DFT results

TaMn, (110) film, about 13 Å thick, with Co for the outermost Mn by PBEsol => density of states within about 0.2 eV of the Fermi level 0.443 states/eV per atom
LaHg2, (11-20) film, about 8 Å thick, with Cd for the outermost Hg by LDA => density of states within about 0.2 eV of the Fermi level 0.885 states/eV per atom
AuPd2InSn2 (P-3m1), (10-10) surface, 11.9 Å film by r²SCAN+SOC => density of states within about 0.2 eV of the Fermi level 0.381 states/eV per atom
MgZr5Zn4 (P4/mmm) by HSE06 => density of states within about 0.2 eV of the Fermi level 0.259 states/eV per atom
Hf6In2N (P-3m1), (0001) surface, 15.3 Å film by HSE06 => density of states within about 0.2 eV of the Fermi level 0.710 states/eV per atom
LaScC (Pmmn), (010) surface plane, film thickness 4.6 Å by HSE06 => density of states within about 0.2 eV of the Fermi level 0.624 states/eV per atom
inverse Heusler Mn2CoSb, (110) surface plane, film thickness 8.3 Å by PBEsol (remark: doubtful) => density of states within about 0.2 eV of the Fermi level 0.826 states/eV per atom, spin polarisation near the Fermi level -5.39 %, largest spin moment on one atom 3.465 μB
CaPdPtGe2 (P4/nmm) by SG4 => density of states within about 0.2 eV of the Fermi level 0.452 states/eV per atom
Ca5Pd4Ag (P4/mmm), (101) surface plane, film thickness 6.9 Å by HSE06 (remark: doubtful) => density of states within about 0.2 eV of the Fermi level 0.383 states/eV per atom
ZrTiMo2C4 (C2/m), (010) surface, 4.6 Å film by LDA => density of states within about 0.2 eV of the Fermi level 0.433 states/eV per atom
Co2Ni2GeSi3 (Fmm2) by PBEsol => density of states within about 0.2 eV of the Fermi level 0.401 states/eV per atom, spin polarisation near the Fermi level -28.95 %, shear modulus (Hill average) 86.53 GPa, Young's modulus (Hill average) 226.1 GPa, largest spin moment on one atom 0.324 μB, Poisson's ratio (Hill average) 0.306
VMoMnFeAl (R3m), (11-20) surface, 4.1 Å film by HSE06 => density of states within about 0.2 eV of the Fermi level 0.698 states/eV per atom
MnNi3 (P6_3/mmc) by r²SCAN+rVV10 => density of states within about 0.2 eV of the Fermi level 0.653 states/eV per atom, spin polarisation near the Fermi level -50.00 %, largest spin moment on one atom 3.645 μB; vs experiment: MnNi3 (Pm-3m): ordered moment = 3.18 μB (for Mn, ordered alloy, average Mn moment)
Co5InAl4 (P4/mmm) by LDA => density of states within about 0.2 eV of the Fermi level 0.454 states/eV per atom
Sc3Zn2Ga (P-3m1), (11-20) surface, 4.7 Å film by HSE12s => density of states within about 0.2 eV of the Fermi level 0.944 states/eV per atom
BaSr2Ga2Si2, (010) film, approximately 12 Å thick, indexed in the ordered unit cell, with Ca on the outermost Ba sites by HSE06 => density of states within about 0.2 eV of the Fermi level 0.359 states/eV per atom
ScZr2Bi (Cmcm), (010) surface, 10.4 Å film by r²SCAN => density of states within about 0.2 eV of the Fermi level 1.152 states/eV per atom
Ag3In (I4/mmm) by HSE06 => density of states within about 0.2 eV of the Fermi level 0.276 states/eV per atom, mean Fermi velocity 13.34 10⁵ m/s
BaZnGa (P63/mmc), (11-20) surface, 8.7 Å film by PBEsol => density of states within about 0.2 eV of the Fermi level 1.131 states/eV per atom
RhAu4 (I4/m) by r²SCAN+SOC => density of states within about 0.2 eV of the Fermi level 0.589 states/eV per atom
SrZn3 (R-3m), (11-20) surface plane, film thickness 4.3 Å by r²SCAN => density of states within about 0.2 eV of the Fermi level 0.793 states/eV per atom
WPd3 (I4/mmm), (100) surface, 3.8 Å film by HSE06 (remark: doubtful) => density of states within about 0.2 eV of the Fermi level 0.464 states/eV per atom
MgRh2Zn2, (100) film, approximately 14 Å thick, indexed in the ordered unit cell, with Cd on the outermost Zn sites by HSE12s => density of states within about 0.2 eV of the Fermi level 0.288 states/eV per atom
CaMgLa2 (P4/mmm) by MVS => density of states within about 0.2 eV of the Fermi level 0.779 states/eV per atom, mean Fermi velocity 2.653 10⁵ m/s
Ru3Ir2NiAl2, (110) film, about 8 Å thick (on the ordered crystal's own axes) by vdW-DF-cx => density of states within about 0.2 eV of the Fermi level 1.040 states/eV per atom
FeCo4Al5 (P4/mmm), (110) surface plane, film thickness 6.0 Å by PBEsol => density of states within about 0.2 eV of the Fermi level 0.836 states/eV per atom, spin polarisation near the Fermi level -23.42 %, largest spin moment on one atom 2.075 μB
CuIrS2, (11-20) film, about 14 Å thick (on the ordered crystal's own axes), with Ti for the outermost Ir by PBEsol => density of states within about 0.2 eV of the Fermi level 0.380 states/eV per atom
Pt3Ga (I4/mcm), (101) surface plane, film thickness 6.7 Å by r²SCAN+SOC => density of states within about 0.2 eV of the Fermi level 0.740 states/eV per atom
Ba3MnN3 (P6_3/m), (0001) surface plane, film thickness 10.9 Å by r²SCAN+rVV10 => density of states within about 0.2 eV of the Fermi level 0.409 states/eV per atom, spin polarisation near the Fermi level 99.35 %, largest spin moment on one atom 1.306 μB
PdAu4In (C2/m), (100) surface plane, film thickness 17.4 Å by MVS => density of states within about 0.2 eV of the Fermi level 0.340 states/eV per atom
Ti2NbSb (P4/mmm), (110) surface, 4.9 Å film by r²SCAN => density of states within about 0.2 eV of the Fermi level 1.037 states/eV per atom
SrCaAuAl (Amm2), (010) surface, 4.4 Å film by BLYP (remark: doubtful) => density of states within about 0.2 eV of the Fermi level 0.803 states/eV per atom